DFT results

Crystal, Symmetry, System, Functional, Remark, Result
NaTaO2, P63/mmc, temperature: 300, HSE06, -, "κL,c (300 K, BTE, HSE06) 6.72 W/m·K"
BOF, Pca21, "gap: G0W0, wavelength: 308, thickness: 500", r2SCAN with independent particles and G0W0's gap, -, variation of the optical absorption onset with polarisation 0.39 eV; α(308 nm) 0.00 per μm; maximum theoretical power conversion efficiency (PCE) of a solar absorber layer 500 nm thick 0.0 %; independent-particle electronic dielectric constant 2.05; Abbe number (νd) 175.4
Y3InBi4, Pm-3m, -, r²SCAN, -, magnetic moment per atom 0.00 μB/atom
ScB3, P6/mmm, (21-31) face, r²SCAN, -, vacuum work function 3.62 eV
CaPt2O4, P42/mmc, -, PBEsol, -, theoretical bandgap energy 0.00 eV
Rb3Sc(BO3)2, Fd-3m, (111) face, r²SCAN, may be polar, surface energy σ 0.56 J m⁻²
TaW3, Immm, -, r²SCAN, -, rms Fermi velocity 8.87 10⁵ m/s; plasma frequency for light polarized along a 6.55 eV; plasma energy along the b direction 6.53 eV; intraband plasma frequency for c-axis polarisation 6.33 eV
ruarsite (RuAsS), -, temperature: 300, r2SCAN+rVV10, -, κL along c at room temperature (r2SCAN-BTE) 36.73 W/m·K
MnV2O6, Pbcn, -, r²SCAN, -, largest atom-resolved magnetic moment 3.83 μ_B; Js 0.64 T; energy of the lowest non-ferromagnetic order relative to the ferromagnetic state 2 meV per magnetic atom
Ba2H3I, P-3m1, -, HSE06, -, theoretical bandgap energy 3.15 eV
W2MoTc, Fm-3m, (110) surface, PBEsol, -, vacuum work function 4.88 eV
Zn2InOF5, P21, -, "r2SCAN+rVV10, without spin-orbit coupling, over all directions", -, electron band mass 0.39 mₑ